| formula | symmetry | system | method | remark | E_f [eV] |
|---|---|---|---|---|---|
| Ti4GeC2P | P-6m2 | neutral P-on-Ge antisite, 32-atom cell, from the pure elements | SevenNet-0 (machine-learned potential) | - | -0.8 |
| HfAg3NaS4 | P-43m, #215 | neutral silver vacancy (VAg), 36-atom cell, from the pure elements | LAK | doubtful: it includes the strain energy of another functional's geometry | 1.3 |